Calculated properties

[SevenNet-0 (machine-learned potential)] BaLaPt2Bi2 (P-3m1): atomic volume = 30 Å^3/atom
[r2SCAN+D3(BJ)-ATM] CaMg2H6 (P4/mmm), +1.6% biaxial strain in the (110) plane: atomic volume = 12 Å^3/atom